DFT (r2SCAN) predicts that vacancy-compensated Ga-doped ZrO₂ (monoclinic, P21/c) with 12.5% Ga on cation sites and 3.12% vacancies on O sites (film constrained in plane to the (001) net of the polar phase, biaxially strained by +2%, own lowest-energy orientation, alloy modeled by one Zr₂₈Ga₄O₆₂ SQS) (remark: not checked against measurements) has a smallest pseudocubic lattice constant of 5.108 Å, a middle pseudocubic lattice parameter of 5.155 Å and a maximum pseudocubic lattice parameter of 5.389 Å.
DFT (PBEsol) gives t-phase ZrO₂ (space group P42/nmc) with 3.12 cation% In and 3.12 cation% Ta (fully relaxed, single Zr₃₀InTaO₆₄ SQS) (remark: not checked against measurements) a smallest pseudocubic lattice constant of 5.069 Å, a middle pseudocubic lattice parameter of 5.069 Å and a maximum pseudocubic lattice parameter of 5.190 Å.
DFT (r2SCAN) gives Pca2₁ HfO₂ with 6.25% Al on cation sites, compensated by vacancies on 1.56% of O sites (film constrained in plane to the (111) net of the polar phase, biaxially strained by +3%, own lowest-energy orientation, alloy modeled by one Hf₃₀Al₂O₆₃ SQS) (remark: not checked against measurements; the best-oriented polar phase is strongly distorted) a smallest pseudocubic lattice constant of 5.079 Å, a middle pseudocubic lattice parameter of 5.124 Å and a maximum pseudocubic lattice parameter of 5.239 Å.
DFT (PBEsol) gives Pca2₁ Hf₀.₅Zr₀.₅O₂ with 6.25% Sc on cation sites, compensated by vacancies on 1.56% of O sites (film constrained in plane to the (001) net of the polar phase, biaxially strained by -1%, own lowest-energy orientation, alloy modeled by one Hf₁₅Zr₁₅Sc₂O₆₃ SQS) (remark: not checked against measurements) a smallest pseudocubic lattice constant of 4.984 Å, a middle pseudocubic lattice parameter of 5.100 Å and a maximum pseudocubic lattice parameter of 5.181 Å.
DFT (PBEsol) gives antipolar orthorhombic (Pbca) HfO2 with Nb on 3.12% of the cation sites and N on 1.56% of the anion sites (stress-free, one quasi-random Hf31NbO63N cell) (remark: not checked against measurements) a smallest pseudocubic lattice constant of 4.987 Å, a middle pseudocubic lattice parameter of 5.043 Å and a maximum pseudocubic lattice parameter of 5.217 Å.
DFT (PBEsol) gives HfO₂ in the tetragonal P42/nmc structure with Gd replacing 6.25% of the cations, charge-balanced by vacancies on 1.56% of the O sites (film constrained in plane to the (111) net of the polar phase, biaxially strained by 0%, own lowest-energy orientation, alloy modeled by one Hf₃₀Gd₂O₆₃ SQS) (remark: not checked against measurements; the tetragonal cell is distorted, and is tetragonal only on average) a smallest pseudocubic lattice constant of 5.079 Å, a middle pseudocubic lattice parameter of 5.092 Å and a maximum pseudocubic lattice parameter of 5.163 Å.
DFT (r2SCAN) gives Pca2₁ ZrO₂ with 3.12% Mg on cation sites, compensated by vacancies on 1.56% of O sites (film constrained in plane to the (001) net of the polar phase, biaxially strained by +2%, own lowest-energy orientation, alloy modeled by one Zr₃₁MgO₆₃ SQS) (remark: not checked against measurements) a smallest pseudocubic lattice constant of 5.018 Å, a middle pseudocubic lattice parameter of 5.171 Å and a maximum pseudocubic lattice parameter of 5.383 Å.
DFT (r2SCAN) predicts that antipolar orthorhombic (Pbca) ZrO₂ doped with 9.38 cat.% Mg, charge-compensated by oxygen vacancies on 4.69% of the O sites (fully relaxed, single Zr₂₉Mg₃O₆₁ SQS) (remark: not checked against measurements) has a smallest pseudocubic lattice constant of 5.068 Å, a middle pseudocubic lattice parameter of 5.128 Å and a maximum pseudocubic lattice parameter of 5.193 Å.
DFT (LDA) predicts that tetragonal (P42/nmc) Hf0.5Zr0.5O2 with Al on 6.25% of the cation sites and Ta on 6.25% of the cation sites (clamped to the polar phase's (001) plane at -2% biaxial strain, in its own lowest orientation, one quasi-random Hf14Zr14Al2Ta2O64 cell) (remark: not checked against measurements; the tetragonal cell is distorted, and is tetragonal only on average) has a smallest pseudocubic lattice constant of 4.859 Å, a middle pseudocubic lattice parameter of 5.089 Å and a maximum pseudocubic lattice parameter of 5.188 Å.
DFT (LDA) predicts that tetragonal (P42/nmc) Hf0.5Zr0.5O2 (clamped to the polar phase's (011) plane at -1% biaxial strain, in its own lowest orientation, one quasi-random Hf16Zr16O64 cell) (remark: not checked against measurements) has a smallest pseudocubic lattice constant of 5.002 Å, a middle pseudocubic lattice parameter of 5.003 Å and a maximum pseudocubic lattice parameter of 5.146 Å.
r2SCAN+rVV10 predicts that non-polar orthorhombic (Pbcn) HfO2 (stress-free) has a smallest pseudocubic lattice constant of 4.901 Å, a middle pseudocubic lattice parameter of 5.204 Å and a maximum pseudocubic lattice parameter of 5.713 Å.
DFT (r2SCAN) gives vacancy-compensated Al-doped Hf₀.₅Zr₀.₅O₂ (monoclinic, P21/c) with 6.25% Al on cation sites and 1.56% vacancies on O sites (fully relaxed, single Hf₁₅Zr₁₅Al₂O₆₃ SQS) (remark: not checked against measurements) a smallest pseudocubic lattice constant of 5.131 Å, a middle pseudocubic lattice parameter of 5.161 Å and a maximum pseudocubic lattice parameter of 5.314 Å.
DFT (r2SCAN) gives monoclinic (P21/c) ZrO2 with Sn on 3.12% of the cation sites (stress-free, one quasi-random Zr31SnO64 cell) (remark: not checked against measurements) a smallest pseudocubic lattice constant of 5.153 Å, a middle pseudocubic lattice parameter of 5.218 Å and a maximum pseudocubic lattice parameter of 5.336 Å.
DFT (LDA) gives vacancy-compensated Nd-doped ZrO₂ (monoclinic, P21/c) with 18.8% Nd on cation sites and 4.69% vacancies on O sites (fully relaxed, single Zr₂₆Nd₆O₆₁ SQS) (remark: not checked against measurements) a smallest pseudocubic lattice constant of 5.173 Å, a middle pseudocubic lattice parameter of 5.223 Å and a maximum pseudocubic lattice parameter of 5.285 Å.
DFT (LDA) gives Pca2₁ ZrO₂ (polar-phase (111) in-plane lattice, ε∥ = -2%, this phase in its lowest-energy epitaxial orientation) (remark: not checked against measurements) a smallest pseudocubic lattice constant of 4.986 Å, a middle pseudocubic lattice parameter of 4.995 Å and a maximum pseudocubic lattice parameter of 5.168 Å.
DFT (PBEsol) gives Ti-doped m-HfO₂ (P21/c), 3.12 cat% Ti (fully relaxed, single Hf₃₁TiO₆₄ SQS) (remark: not checked against measurements) a smallest pseudocubic lattice constant of 5.089 Å, a middle pseudocubic lattice parameter of 5.167 Å and a maximum pseudocubic lattice parameter of 5.266 Å.
DFT (r2SCAN) gives monoclinic (P21/c) ZrO2 with N on 3.12% of the anion sites and H on 3.12% of the anion sites (stress-free, Zr32O60N2H2 cell) (remark: not checked against measurements) a smallest pseudocubic lattice constant of 5.165 Å, a middle pseudocubic lattice parameter of 5.216 Å and a maximum pseudocubic lattice parameter of 5.336 Å.
DFT (LDA) predicts that Hf₀.₅Zr₀.₅O₂ (Pca2₁) doped with Ce at 6.25% of the cation sublattice (film constrained in plane to the (111) net of the polar phase, biaxially strained by 0%, own lowest-energy orientation, alloy modeled by one Hf₁₅Zr₁₅Ce₂O₆₄ SQS) (remark: not checked against measurements) has a smallest pseudocubic lattice constant of 5.031 Å, a middle pseudocubic lattice parameter of 5.047 Å and a maximum pseudocubic lattice parameter of 5.209 Å.
DFT (r2SCAN) predicts that monoclinic ZrO₂ of space group P21/c doped with La (6.25% of cation sites) and Gd (6.25% of cation sites), compensated by vacancies on 3.12% of O sites (fully relaxed, single Zr₂₈La₂Gd₂O₆₂ SQS) (remark: not checked against measurements) has a smallest pseudocubic lattice constant of 5.204 Å, a middle pseudocubic lattice parameter of 5.267 Å and a maximum pseudocubic lattice parameter of 5.351 Å.
hybrid DFT (HSE06) predicts that ZrO₂ in the tetragonal P42/nmc structure with Cd replacing 6.25% of the cations, charge-balanced by vacancies on 3.12% of the O sites (fully relaxed, single Zr₃₀Cd₂O₆₂ SQS) (remark: not checked against measurements; the tetragonal cell is distorted, and is tetragonal only on average) has a smallest pseudocubic lattice constant of 5.110 Å, a middle pseudocubic lattice parameter of 5.111 Å and a maximum pseudocubic lattice parameter of 5.168 Å.
DFT (LDA) predicts that monoclinic HfO₂ of space group P21/c doped with Y (12.5% of cation sites) and Si (6.25% of cation sites), compensated by vacancies on 3.12% of O sites (fully relaxed, single Hf₂₆Y₄Si₂O₆₂ SQS) (remark: not checked against measurements) has a smallest pseudocubic lattice constant of 5.141 Å, a middle pseudocubic lattice parameter of 5.143 Å and a maximum pseudocubic lattice parameter of 5.217 Å.
DFT (PBEsol) predicts that N-doped monoclinic ZrO₂ (P21/c) with N on 6.25% of anion sites and charge-compensating vacancies on 3.12% of O sites (unstrained Zr₃₂O₅₈N₄ supercell) (remark: not checked against measurements) has a smallest pseudocubic lattice constant of 5.151 Å, a middle pseudocubic lattice parameter of 5.202 Å and a maximum pseudocubic lattice parameter of 5.310 Å.
DFT (r2SCAN) gives vacancy-compensated Nd-doped ZrO₂ (monoclinic, P21/c) with 6.25% Nd on cation sites and 1.56% vacancies on O sites (fully relaxed, single Zr₃₀Nd₂O₆₃ SQS) (remark: not checked against measurements) a smallest pseudocubic lattice constant of 5.177 Å, a middle pseudocubic lattice parameter of 5.258 Å and a maximum pseudocubic lattice parameter of 5.346 Å.
DFT (r2SCAN) predicts that vacancy-compensated Mg-doped HfO₂ (monoclinic, P21/c) with 3.12% Mg on cation sites and 1.56% vacancies on O sites (film constrained in plane to the (001) net of the polar phase, biaxially strained by 0%, own lowest-energy orientation, alloy modeled by one Hf₃₁MgO₆₃ SQS) (remark: not checked against measurements) has a smallest pseudocubic lattice constant of 5.028 Å, a middle pseudocubic lattice parameter of 5.239 Å and a maximum pseudocubic lattice parameter of 5.277 Å.